Computed values

Within LDA, Rh₄Ni₂In₂BC in I4/mmm, tetragonal is found to have a mean density of states in a window of roughly ±0.4 eV centred on EF of 0.441 states/eV per atom.
Within PBE0, the neutral tellurium vacancy (V_Te) (site 2 of 3) in InGa₃Te₃S in P3m1, trigonal (supercell of 32 atoms) is found to have a calculated largest gap near EF of 1.262 eV and a calculated E_gap (HOMO-LUMO) of 1.262 eV.
A (010) slab of Ba₂IrO₃ in Immm, orthorhombic (8.0 Å thick film) was studied in PBEsol, where its work function equals 2.3 eV.
Within r2SCAN, the neutral oxygen vacancy (V_O) (site 1 of 3) in Ca₂CoWO₆ in P2₁/c, monoclinic (supercell of 40 atoms) is found to have a calculated E_gap (HOMO-LUMO) of 0.000 eV.
F substituting for O (4-fold site) in Ag2In2GeO6 in C2/m (1 in 18) was studied in r2SCAN, where its calculated largest gap near EF equals 0.752 eV and its calculated E_gap (HOMO-LUMO) equals 0.000 eV.
Sr₆Te₄SSe in C2/m, monoclinic was studied in BEEF-vdW (remark: doubtful: it includes the strain energy of another functional's geometry), where its energy of mixing ΔE_mix (reference states: Sr₆S₅Se and Sr₆Te₅Se, both in space group C2/m) equals 23.28 meV/atom.
Substitutional hafnium on the indium site (Hf_In) in AgInSiSe₄ in I4̄, tetragonal (1 out of 5) was studied in r2SCAN, where its total magnetization of the cell equals 1 Bohr magnetons and its maximum site-projected spin moment equals 0.430 Bohr magnetons.
Ti₃Sn in I4/mmm, tetragonal was studied in LDA (remark: doubtful: it includes the strain energy of another functional's geometry), where its ΔEf equals -0.3 eV per atom.
Within HSEsol, HfZrTiPd₂Ni₂As₄ in Pm, monoclinic is found to have a calculated bandgap energy of 0.0 eV.
Within r2SCAN, the neutral carbon vacancy (V_C) (site 1 of 2) in Hf₅C₃Sn₂ in P1̄, triclinic (supercell of 30 atoms) is found to have a mean density of states in a window of roughly ±0.4 eV centred on EF of 0.338 states/eV per atom.
Ta2Au in P4/nmm was studied in r2SCAN, where its lattice constant a equals 3.361 Å, its lattice parameter c equals 9.389 Å, its density equals 17.50 g/cm³, its mean nearest-neighbour distance equals 2.828 Å and its mean bond length at the Ta site for 14-fold coordination equals 3.040 Å.
GaAlSb₂ in C222, orthorhombic was studied in LDA, where its mean density of states in a window of roughly ±0.4 eV centred on EF equals 0.360 states/eV per atom.